First-principles data

## cassiterite (tin dioxide), (Zn_Sn–Ga_Sn) defect complex, charge -2, spin 1/2, about Cs symmetry, nucleus: Sn with 6 O at 2.01 to 2.09 Å, 4.74 Å from the atom with the most spin
r2SCAN on HSE06 geometries results
remark: the isotropic part lacks core polarization
isotropic component of the tin-119 hyperfine tensor: 25.7 MHz
A_dip(¹¹⁹Sn) (A∥ = A_iso + 2A_dip): 0.49 MHz